Crystal  Space group  Functional  Optical absorption edge at 1 μm⁻¹ (direct transitions only) [eV]  Computed onset–gap separation (E_onset − E_gap) [eV]  Optical absorption edge at 10 μm⁻¹ (direct transitions only) [eV]  Direct absorption coefficient at 589 nm [per μm]  Theoretical maximum power conversion efficiency of a 0.5 μm thick solar cell from direct absorption [%]
rhombohedral Co₂ScSbO₆  #146  r2SCAN+U shifted to the HSE06 gap  4.25  0.58  4.96  0.00  0.0
orthorhombic lanthanum tantalate  #61  r2SCAN shifted to the HSE06 gap  4.93  0.73  5.17  0.00  0.0
trigonal NaCaCeF₆  #143  r2SCAN+U shifted to the HSE06 gap  5.52  0.69  9.36  0.00  0.0
monoclinic Cs₂Si₂Se₅  #15  r2SCAN+rVV10 shifted to the HSE06 gap  3.77  0.22  3.96  0.00  0.5
monoclinic Ag₃SiF₇  #8  r2SCAN shifted to the HSE06 gap  3.71  0.65  4.63  0.00  0.6
trigonal RbYZnBr₆  #149  r2SCAN+rVV10 shifted to the HSE06 gap  4.71  0.08  5.09  0.00  0.0
trigonal BaMgMo₂O₈  #164  r2SCAN shifted to the HSE06 gap  5.89  0.19  5.94  0.00  0.0
tetragonal PbPdF₄  #140  r2SCAN shifted to the HSE06 gap  3.60  0.56  4.11  0.00  0.9
monoclinic Sr₂CrSbO₆  #14  r2SCAN+U shifted to the HSE06 gap  3.91  0.49  5.46  0.00  0.4
orthorhombic FeAlO₂Cl₂  #25  r2SCAN+U+rVV10 shifted to the HSE06 gap  3.42  0.49  3.58  0.00  1.5
BaAl2Si2O8  P-3  r2SCAN shifted to the HSE06 gap  7.32  0.61  8.25  0.00  0.0
monoclinic K₃NaPt₂O₆  #12  r2SCAN shifted to the HSE06 gap  3.24  0.15  3.38  0.00  2.4
tetragonal Sr₄HgF₁₀  #87  r2SCAN shifted to the HSE06 gap  6.40  0.68  6.61  0.00  0.0
triclinic C₃₂H₃₀N₆O₆V₂  #2  r2SCAN+rVV10 shifted to the HSE06 gap  2.94  0.06  2.96  0.00  4.0
rhombohedral Mg₂Mn₃O₈  #160  r2SCAN+U shifted to the HSE06 gap  3.25  0.04  4.14  0.00  2.4
triclinic C₂₆H₃₀N₁₂O₈  #2  r2SCAN+rVV10 shifted to the HSE06 gap  3.93  0.07  5.01  0.00  0.1